- Ag₂Pb₂SeTeF₂ in P4mm, tetragonal: PET-MAD-S 1.6 (machine-learned potential) lowest optical phonon at the zone centre (negative if imaginary) 17.83 cm⁻¹
- ZnSnS₂ in R3̄m, rhombohedral: PBEsol (remark: without LO-TO splitting) highest zone-center phonon frequency 254 cm⁻¹
- ZnAu₂SiS₄ in Pmn2₁, orthorhombic: r2SCAN formation energy -0.45 eV per atom
- CuIr₃Sr₂ in R3̄m, rhombohedral: SG4 density of states within about 0.2 eV of the Fermi level 1.022 states/eV per atom